## CdAl4As4S [R3m]
r2SCAN results
mean Bader basin volume (Cd): 21.3 Å³
mean Bader basin volume (Al): 7.3 Å³
mean Bader basin volume (As): 38.2 Å³
mean Bader basin volume (S): 29.3 Å³

## Ag2Mn3(P2O7)2 [P-1]
r2SCAN+U results
mean Bader basin volume (Ag): 17.9 Å³
mean Bader basin volume (Mn): 10.4 Å³
mean Bader basin volume (P): 2.8 Å³
mean Bader basin volume (O): 14.0 Å³

## hexagonal BiN2STi4 [P-6m2]
r2SCAN results
mean Bader basin volume (Bi): 27.3 Å³
mean Bader basin volume (Ti): 9.5 Å³
mean Bader basin volume (N): 12.3 Å³
mean Bader basin volume (S): 19.7 Å³

## rhombohedral Br6K4V [R-3c]
r2SCAN+U+rVV10 results
mean Bader basin volume (K): 21.5 Å³
mean Bader basin volume (V): 12.5 Å³
mean Bader basin volume (Br): 39.9 Å³

## tetragonal FeMoV2 [P4/mmm]
r2SCAN results
mean Bader basin volume (V): 10.8 Å³
mean Bader basin volume (Mo): 17.5 Å³
mean Bader basin volume (Fe): 15.0 Å³

## rhombohedral Br6Cl2CoNa6 [R-3m]
r2SCAN+U+rVV10 results
mean Bader basin volume (Na): 9.3 Å³
mean Bader basin volume (Co): 11.9 Å³
mean Bader basin volume (Br): 39.1 Å³
mean Bader basin volume (Cl): 36.1 Å³

## orthorhombic Fe3Ge5Y2 [Ibam]
r2SCAN results
mean Bader basin volume (Y): 15.0 Å³
mean Bader basin volume (Fe): 13.8 Å³
mean Bader basin volume (Ge): 19.0 Å³

## tetragonal Nb2Si2Y [I4/mmm]
r2SCAN results
mean Bader basin volume (Y): 15.4 Å³
mean Bader basin volume (Nb): 17.3 Å³
mean Bader basin volume (Si): 22.1 Å³

## tetragonal Cs2H6N3Na [P42/m]
r2SCAN results
mean Bader basin volume (Cs): 38.0 Å³
mean Bader basin volume (Na): 9.4 Å³
mean Bader basin volume (N): 21.6 Å³
mean Bader basin volume (H): 6.8 Å³

## tetragonal Ba2CsH11Mn2 [I4/mmm]
r2SCAN results
mean Bader basin volume (Cs): 40.4 Å³
mean Bader basin volume (Ba): 27.0 Å³
mean Bader basin volume (Mn): 12.0 Å³
mean Bader basin volume (H): 11.7 Å³

## tetragonal GeMnPr [P4/nmm]
r2SCAN results
mean Bader basin volume (Pr): 24.3 Å³
mean Bader basin volume (Mn): 14.9 Å³
mean Bader basin volume (Ge): 27.1 Å³

## orthorhombic Pt3Sn5Y2 [Ibam]
r2SCAN results
mean Bader basin volume (Y): 17.9 Å³
mean Bader basin volume (Pt): 26.1 Å³
mean Bader basin volume (Sn): 22.7 Å³

## monoclinic I6K3Sb [P21/c]
r2SCAN+rVV10 results
mean Bader basin volume (K): 22.9 Å³
mean Bader basin volume (Sb): 22.9 Å³
mean Bader basin volume (I): 55.2 Å³

## Y3Pt2Si4 [C2/m]
r2SCAN results
mean Bader basin volume (Y): 15.1 Å³
mean Bader basin volume (Pt): 28.2 Å³
mean Bader basin volume (Si): 18.9 Å³

## TlOsO4 [I41/a]
r2SCAN results
mean Bader basin volume (Tl): 28.2 Å³
mean Bader basin volume (Os): 12.7 Å³
mean Bader basin volume (O): 16.8 Å³

## tetragonal Al3Cu [P42/n]
r2SCAN results
mean Bader basin volume (Cu): 24.9 Å³
mean Bader basin volume (Al): 11.6 Å³

## monoclinic AgCu2Ga8 [C2/m]
r2SCAN results
mean Bader basin volume (Cu): 14.4 Å³
mean Bader basin volume (Ag): 20.3 Å³
mean Bader basin volume (Ga): 17.8 Å³

## monoclinic MgMn3O14P4 [P21/c]
r2SCAN+U results
mean Bader basin volume (Mg): 5.7 Å³
mean Bader basin volume (Mn): 10.0 Å³
mean Bader basin volume (P): 2.8 Å³
mean Bader basin volume (O): 14.4 Å³

## orthorhombic C4CuZr6 [Cmcm]
r2SCAN results
mean Bader basin volume (Zr): 13.6 Å³
mean Bader basin volume (Cu): 23.2 Å³
mean Bader basin volume (C): 15.0 Å³

## Sr2CoFeO6 [Cmmm]
r2SCAN+U results
mean Bader basin volume (Sr): 15.0 Å³
mean Bader basin volume (Co): 6.9 Å³
mean Bader basin volume (Fe): 6.6 Å³
mean Bader basin volume (O): 11.7 Å³

## monoclinic Br6LaTl3 [P21/c]
r2SCAN+rVV10 results
mean Bader basin volume (Tl): 32.3 Å³
mean Bader basin volume (La): 21.6 Å³
mean Bader basin volume (Br): 40.1 Å³

## monoclinic BrCl2OTa [C2/m]
r2SCAN+rVV10 results
mean Bader basin volume (Ta): 10.6 Å³
mean Bader basin volume (O): 14.4 Å³
mean Bader basin volume (Br): 35.6 Å³
mean Bader basin volume (Cl): 28.7 Å³

## cubic CdNa2Pb [F-43m]
r2SCAN results
mean Bader basin volume (Na): 10.4 Å³
mean Bader basin volume (Cd): 33.5 Å³
mean Bader basin volume (Pb): 45.8 Å³

## tetragonal CrMnNb2 [P4/mmm]
r2SCAN results
mean Bader basin volume (Nb): 15.0 Å³
mean Bader basin volume (Cr): 13.5 Å³
mean Bader basin volume (Mn): 14.6 Å³